Computed values

crystal, symmetry, system, functional, remark, result
extra Sb atom in organosilicate glass (SiCOH) whose bridges are one-quarter CH₂, -, "charge -1, mean over cells' lowest sites", r²SCAN, the glass is a bond-switching model, "Bader effective charge of Sb, positive for electron loss 0.06 e; net magnetic moment (spin) 0 μ_B"
NH₃-promoted Si–N hydrolysis of the silicon nitride model cluster Si(NH₂)₂F-NHSiH₃ in water, -, "3 further explicit waters, etchant at 1 mol/L, associative path", r2SCAN-D4/SMD//B3LYP-D4, "this method missed its lab check; in ωB97M-V/SMD it lies below a neighboring minimum, so is no barrier from that side", Gibbs energy ΔG of transition state 2 (transfer of hydrogen) relative to the infinitely separated reactants at 25 °C 6.5 kJ/mol; free energy of the H-transfer transition state TS3 relative to the isolated reactants at 25 °C -22.9 kJ/mol
splitting of chemisorbed or physisorbed CHNH into CH* + NH* on aluminum-terminated θ-CuAl₂(001), -, -, r2SCAN+rVV10//rev-vdW-DF2, the same calculation in rev-vdW-DF2 missed its lab check, transition-state energy relative to the adsorbed reactant 1.08 eV
rutile TiO2 with 2 Ga for Ti and 1 O vacancy in 8 formula units, -, "lowest arrangement found, (001) film at +2% biaxial strain, space group P1", PBEsol, not checked against measurements, lowest optical phonon frequency ω(Γ) for the 23-atom cell with no LO-TO correction 59 1/cm; frequency of the hardest optical Γ mode in the 23-atom cell with no LO-TO correction 838 1/cm
gas-phase reaction ZrCp2Me2 + NH3 → ZrCp2Me(NH2) + CH4, -, -, transition-state theory on ωB97M-V//PBE0-D3(BJ), not checked against measurements; the barrier from the reactants' complex may be much higher, "log10(k′/s⁻¹), with k′ the pseudo-first-order rate constant at 100 Pa co-reactant and 200 °C -6.5; log10(k′/s⁻¹), with k′ the pseudo-first-order rate constant at 100 Pa co-reactant and 300 °C -5.0; log10(k′/s⁻¹), with k′ the pseudo-first-order rate constant at 100 Pa co-reactant and 400 °C -4.0"
orthorhombic disilicon dinitride oxide, "Cmc2₁, #36", "interstitial hydrogen atom adjacent to boron incorporated on the silicon sublattice, charge -1, spin 1/2, about C1 symmetry, nucleus: Si with 1 O at 1.64 Å and 3 N at 1.71 to 1.74 Å, 2.82 Å from the atom with the most spin", PBEsol on HSE06 geometries, this charge is never the stable one; the isotropic part lacks core polarization, A_iso(²⁹Si) -2.14 MHz; ²⁹Si dipolar hyperfine coupling T (A∥ = a_iso + 2T) -0.50 MHz
otherwise chlorine-covered silicon (001)-(2×1) surface with SB steps in the rebonded configuration, -, "reaction H* + H* → H2(g) (recombinative desorption) at two neighbouring rebonded atoms at a step's foot (Si-H and Si-H), 4.73 nm² cell", HSE06-D3(BJ)//r2SCAN+rVV10, not checked against measurements, "ΔE_rxn (separated products) 2.37 eV; reaction energy, final state = products on the surface before desorption 2.28 eV; desorption energy of the gaseous product 0.08 eV"
tetragonal tin(II) oxide, -, "phosphorus incorporated on the tin sublattice, in the growth that favours it most, with chemical potentials relative to the elements of -1.46 eV for P and 0 eV for Sn", r2SCAN+rVV10 with HSE06 band edges + a hydrogenic model with r2SCAN's band mass, an unsure finite-size correction; not checked against measurements, charge-state 0 formation energy (EF at the VB maximum) 2.52 eV
SiH₂Cl₂* → SiH₂Cl* + Cl* on Si-precovered Ni/Si-terminated NiSi(111) (2.6 Si/nm²), -, 1.16 nm² cell, rev-vdW-DF2, not checked against measurements, ΔEr (each adsorbed species calculated separately) -0.71 eV
free-standing (11-20)-cut membrane of corundum-structured Al₂O₃ (R-3c) comprising 10 cationic layers, -, "indexed on a 4.8 × 4.8 × 13.0 Å cell, bare", r2SCAN+rVV10, the same calculation in HSE06 missed its lab check; the k-mesh can miss a band edge, average bulk-referenced IP of the two surfaces 8.80 eV
gaseous WCl5(NHMe2), -, name: pentachloro(dimethylamine)tungsten, binary-encounter-Bethe (BEB) theory on Hartree-Fock orbitals with an ωB97M-V threshold, not checked against measurements; its ionization threshold is unsure; Hartree-Fock's electronic state may differ from DFT's, total electron-impact ionization cross section at 70 eV 26.4 Å²; total electron-impact ionization cross section at 100 eV 25.7 Å²; total electron-impact ionization cross section at 200 eV 20.3 Å²; total electron-impact ionization cross section at 500 eV 11.8 Å²; total electron-impact ionization cross section at 1000 eV 7.16 Å²
adsorbed ruthenium cluster of 3 atoms on clean α-MoO₃(010), -, "lowest form found, unreacted with the surface", r2SCAN+rVV10, this method missed its lab check; may include a change of the surface itself; an atom lies within the surface, "single-atom removal energy, referenced to an isolated adatom on the surface 0.90 eV"
chain-C6 adsorbed on Si-terminated NiSi2(111), -, chain-C6: a chain of bare carbon atoms, rev-vdW-DF2, the surface itself rearranges, net Bader charge of the adsorbate -5.75 e; adsorption-induced work function change at a coverage of one adsorbate per 1.15 nm² 0.12 eV; highest-frequency harmonic mode of the adsorbate 1214 1/cm
amorphous In-Zn oxide (In:Zn = 1:2), -, "O atom (bonded to 1 In and 3 Zn at 1.91 to 2.21 Å), defect-free, quenched sample 2", LAK on r2SCAN geometries, such values missed their lab check; a learned potential made the glass, C_Q (e²qQ/h) of ¹⁷O 4.57 MHz
Ru(0001) (clean surface), -, "reaction HfCpCl3 → Hf(C5H5)Cl2* + Cl* (HfCpCl3 = trichloro(cyclopentadienyl)hafnium) at a full inhibitor layer of aniline (bound by aniline → C6H6N* + ½ H2; 1.9 per nm²), 1.57 nm² cell", optB88-vdW//r2SCAN+rVV10, "not checked against measurements; the inhibitors move aside, over an unknown barrier", ΔEr for forming the adsorbed products from the non-interacting reactants -1.25 eV
amorphous GaZnO_x (Ga/Zn = 1/2), -, "O vacancy (charge +1; the missing O was bonded to 2 Ga and 2 Zn; nearest metals Zn at 1.7 Å, Ga at 1.8 Å, Ga at 2.2 Å, Zn at 2.9 Å and Ga at 3.6 Å)", r²SCAN, not checked against measurements; a learned potential made the glass; this form is never the stable one in HSE06, "square root of the second central moment of the full EPR spectrum due to In, Ga and H hyperfine interactions 43.1 mT; root-mean-square width of the entire electron spin resonance spectrum arising from indium, gallium and hydrogen hyperfine interactions (neglecting the nucleus that broadens it most) 1.8 mT; effective fraction of the ~160-atom cell over which the spin is delocalised (participation ratio) 0.058"
H₂* + Cl* → HCl* + H* on Mo(110), -, -, RPBE//rev-vdW-DF2, not checked against measurements, ΔEr (each adsorbed species calculated separately) 1.31 eV
NO⁺ + Ir + 2e⁻ fragmentation channel of gas-phase Ir(NO) under electron ionization, -, -, CCSD(T)//ωB97X-D3(BJ), "not checked against measurements; some of this molecule's thresholds have a large triples correction; includes a large, rough spin-orbit shift", thermochemical threshold at 0 K 12.12 eV
free-standing (001) slab of polar orthorhombic (Pca21) HfO₂ with 6 cation layers, -, "polar axis c, 1×2 cell, with 2 × (OH⁻ added on the positive face and H⁺ added on the negative face), doped with 1 Be for Hf and 1 O vacancy per 52 Å² cell, dopants in the outermost cation layer at the polarization's negative face", LDA on r2SCAN+rVV10 geometries, not checked against measurements; includes a lasting rearrangement of the host, solution energy (taking up wurtzite BeO and giving off monoclinic HfO2) 0.149 eV per Be
gas-phase reaction CH3CH(CH3)NH2 → CH3CHNH2 + CH3, -, -, PBE0-D3(BJ), -, ΔH_298K of reaction 330.9 kJ/mol; entropy of reaction at 298 K and 1 bar 180 J/(mol K)
polar o-Hf₀.₅Zr₀.₅O₂ with 6.25% of the cations replaced by La and 1.56% of the O sites left vacant as compensation, -, "(001) film at +2% biaxial strain, one quasi-random Hf15Zr15La2O63 cell, single domain, axis 1 the long one and 3 along the polarization as counted from fluorite", r²SCAN, not checked against measurements, stiffness matrix element C44 78 GPa; stiffness matrix element C55 46 GPa; stiffness matrix element C66 82 GPa
gaseous In(SiH3), -, name: (silyl)indium, binary-encounter-Bethe (BEB) theory on Hartree-Fock orbitals with an ωB97M-V threshold, not checked against measurements, Maxwellian-averaged ionization rate coefficient at an electron temperature of 2 eV 1.1e-15 m³/s; Maxwellian-averaged ionization rate coefficient at an electron temperature of 3 eV 5.5e-15 m³/s; Maxwellian-averaged ionization rate coefficient at an electron temperature of 5 eV 2.4e-14 m³/s; Maxwellian-averaged ionization rate coefficient at an electron temperature of 10 eV 9.2e-14 m³/s
gas-phase reaction Ru(dmbd)(CO)2 + cyclo[NHSiH2NHSiH2] → RuH(cyclo[NSiH2NHSiH2])(dmbd)(CO)2, -, "second reactant: a molecular model of a silazane ring of two Si; surface modeled: silicon nitride; dmbd: 2,3-dimethylbutadiene", ωB97X-D3(BJ), "the pair has a much lower bound form, so the molecule may stay on the site instead; a structure keeps a stray imaginary mode", ΔS_rxn at 298 K and 1 bar -183.9 J/(mol K); vibrational zero-point term in ΔrH -0.4 kJ/mol
pristine RuAl(110), -, "Br atom (bonded to 2 Ru of the surface) of reacted SiBr4 (split into BrSi (on Ru), 2 × Br (on Al and Ru) and Br (on Ru)), coverage 1.00 per nm²", r2SCAN on r2SCAN+rVV10 geometries, other products may be lower, "ground-state partial charge on Br from Bader analysis -0.38 e; Q_Bader of Br (final state, incl. core-hole charge) 0.03 e; change in adsorbate Bader electron population from the ground state to the core-hole state (overestimates electron transfer) 0.71"